First-principles data

GGA-PBEsol gives the (100) surface of BiPd3 (Pmma) (slab thickness = 7.0 Å) a near-Fermi-level density of states (DOS, window half-width ≈ 0.2 eV) of 0.606 states/eV per atom.
As measured, NiSi (Pnma) has a work function of 4.84 eV. LDA gives the (100) surface of nickel monosilicide (Pmmn) (slab thickness = 7.4 Å) an electron work function of 4.90 eV.
AM05 gives AlCo6Ta (P4/mmm) a total magnetic moment per atom of 0.66 μB/atom.
rev-vdW-DF2 predicts that a neutral N vacancy defect (Vac_N) (next to 2 In, 3 Sc and 1 Y) in InN4Sc2Y (P2/m) (32-atom supercell, elemental reference states) (remark: doubtful: it includes the strain energy of another functional's geometry) has a ΔEf of 2.57 eV.
r²SCAN predicts that the (11-20) surface of YScCu2O4 (P-3m1) (8.4 Å film) has an E_vac − E_CBM of 1.57 eV.
r²SCAN predicts that a (11-20) film of Co2Ni7 (about 8 Å thick ({211} on the underlying cubic axes), with Cu for the outermost Ni) has a near-Fermi-level density of states (DOS, window half-width ≈ 0.2 eV) of 0.914 states/eV per atom, a near-EF spin polarization of -72.72 % and a largest atomic spin magnetic moment of 2.030 μ_B.
r²SCAN gives Cr9Li2Si16 (P1) (closely spaced dopants) a total magnetic moment per cell of 6 μ_B, a largest atomic spin magnetic moment of 1.353 μ_B and a pair interaction energy (negative = attractive) of 0.027 eV.
r2SCAN+D3(BJ) gives a sheet of tolbachite (CuCl2) (C2/m) (2 layers) (remark: doubtful) an electron work function of 6.69 eV.